monoclinic mercury(II) thiocyanate (C2/m) | hybrid DFT (HSE06) | computed least direct gap 3.46 eV
BiIn15Te8Se16 (Cm) | HSEsol | computed band gap with spin-orbit coupling 1.72 eV | density 5.08 g/cm³ | energy above competing phases 32 meV/atom
monoclinic Cr$_4$Sn$_3$(BP$_3$O$_{12}$)(PO$_4$)$_5$ (Cm) | r2SCAN+U | formation energy -2.25 eV/atom
tetragonal LaZrPt (P4/nmm) | DFT (r2SCAN) | formation energy -0.91 eV/atom
B82-Zr2Al (P63/mmc), (10-12) surface | DFT (r2SCAN) | work function 3.77 eV
wollastonite (calcium metasilicate) (P$\bar{1}$), (0 0 1) facet | DFT (r2SCAN) | ionization energy 6.09 eV
monoclinic MgTeO$_4$ (P2$_1$/c) | r2SCANh | computed least direct gap 3.23 eV | density 5.42 g/cm³ | energy above competing phases -53 meV/atom
monoclinic lead tetrabromide (P2$_1$/c) | r2SCAN+rVV10 | bulk modulus 9 GPa